Crystal; Space group; System; Theory; Remark; net magnetization [Bohr magnetons per atom]
TaVSe5; I4mm, No. 107; under 1 GPa pressure; vdW-DF-cx; -; 0.03
La3FeAl2O9; P4/mmm; at 4 GPa; PBE; doubtful: the k-mesh, or the interpolation on it, may be too coarse; 0.16
La2CoGeO6; P4/mmm, No. 123; -; PW91+U; -; 0.30
FeCo6Pt; P4/mmm; +1.5% biaxial strain in the (110) plane, other dimensions held; PBE; -; 1.62
Fe2PtNi; Pmmm; +1.6% biaxial strain in the (010) plane; LAK; -; 1.80
Fe2CoNi; P2/m, No. 10; -; PBE; -; 1.80
CoNiAl2; P2/m, No. 10; -0.75% (010) biaxial strain; PBE; -; 0.18
ZrMnAl; Amm2, No. 38; -; PBE; -; 0.29
FePdNi2; R3m, No. 160; uniaxially strained by -3% along [0001]; r2SCAN; -; 1.20
KYCo2O6; P4/mmm, No. 123; -; AM05; -; 0.39
Sr2ZrRuO6; P4/mmm, No. 123; uniaxially strained by -1% along [001]; PBEsol; doubtful; 0.04
Na2CrNiO4; Imma; -; PBE+U; -; 0.50
Fe2Co3Ni3; P4mm; -0.5% uniaxial strain along [001]; PBEsol; -; 1.49
GdGa; Cmcm, No. 63; -; PBEsol; -; 3.75
NiO; Fm-3m, No. 225; -1.6% (110) biaxial strain; r2SCAN; not the ground state; 1.00
CoTi; Pm-3m, No. 221; -; optB86b-vdW; -; 0.36
SrLa2Fe2O7; I4mm, No. 107; -; PBE+U; -; 0.00
GdRe6Sn6; P6/mmm; -; PBE+U; -; 0.54
V2AlO4; I4_1/amd, No. 141; -1.5% (001) biaxial strain; LDA; -; 0.00
VCrCl6; -; two-dimensional structure, uniaxial strain of +1% in the sheet plane, transverse to the shortest primitive vector, no Poisson relaxation; r2SCAN; -; 0.62
Ni8Pb2Sb; P4/mmm; -; PBE; -; 0.00
MoFe4BSi; Cmc2_1, No. 36; -; PBE; -; 0.93
Co2PdNi2; R-3m; -; PBEsol; -; 1.04
FeNiSn2; P6/mmm, No. 191; under 6 GPa pressure; PBEsol; -; 0.39
CoAg; P3m1, No. 156; -; PBEsol; -; 0.85
VO2; P42nm; -; revPBE; not the ground state; 0.00
GdIr9Ge2; I41/amd; -; PBE+U; -; 0.59
K2RhF6; P-3m1, No. 164; -; HSE03; -; 0.11
TiSi2; Fm-3m, No. 225; -; MS2; -; 0.21
HfCrTiN3; Imm2; -; r2SCAN; -; 0.35
CoNiBr4; -; two-dimensional structure; PBE; -; 0.82
Mn2AlB2 MAB phase; -; -; AM05; -; 0.13